| formula | theory | remark | result |
|---|---|---|---|
| Zn adatom on a free-standing 1T-HfS2 monolayer with a nearest-neighbour S divacancy across the layer, one vacancy in the top and one in the bottom face | RPBE on r²SCAN+rVV10 geometries | the same calculation in r2SCAN+rVV10 missed its lab check | binding energy (at its deepest site, against the free atom, positive if bound) 0.29 eV; energy relative to the free atom (at the transition state for passing through) 0.80 eV; energy relative to an adatom on the pristine sheet (at its deepest site) -0.44 eV; energy relative to an adatom on the pristine sheet (at the transition state for passing through) 0.65 eV |
| single Ir adatom on free-standing graphene containing a reconstructed V2(555-777) divacancy | rev-vdW-DF2 on r²SCAN+rVV10 geometries | the same calculation in r2SCAN+rVV10 missed its lab check | binding energy (at its deepest site, against the free atom, positive if bound) 3.19 eV; energy relative to the free atom (at the transition state for passing through) -1.36 eV; energy relative to an adatom on the pristine sheet (at its deepest site) -1.68 eV; energy relative to an adatom on the pristine sheet (at the transition state for passing through) 0.15 eV |
| one yttrium atom on an unsupported, defect-free monolayer of 1T-SnS2 | HSE06+rVV10 on r²SCAN+rVV10 geometries | the same calculation in r2SCAN+rVV10 missed its lab check; may not be converged | binding energy (at its deepest site, against the free atom, positive if bound) 7.76 eV |
| single Al atom on freestanding 1H-MoTe2 monolayer with one Te vacancy in the top Te layer | rev-vdW-DF2 on r²SCAN+rVV10 geometries | the same calculation in r2SCAN+rVV10 missed its lab check | binding energy (at its deepest site, against the free atom, positive if bound) 3.67 eV; energy relative to the free atom (at the transition state for passing through) -0.48 eV; energy relative to an adatom on the pristine sheet (at its deepest site) -2.34 eV; energy relative to an adatom on the pristine sheet (at the transition state for passing through) 0.85 eV |